formula, space group, functional, result
Sr2MgCu4Ge3, P-4m2, r²SCAN, "electrons per atom (filled shells, Cu 3d) 9.8; band centre from the Fermi level (filled shells, Cu 3d) -3.25 eV; electrons per atom (filled shells, Ge 4s) 1.6; band centre from the Fermi level (filled shells, Ge 4s) -8.55 eV; electrons per atom (filled shells, Ge 4p) 3.7; band centre from the Fermi level (filled shells, Ge 4p) -2.62 eV"
NaFeW2O8, P2/c, r2SCAN+U, electron mass (along b) 30 m_e; electron mass (along c) 35 m_e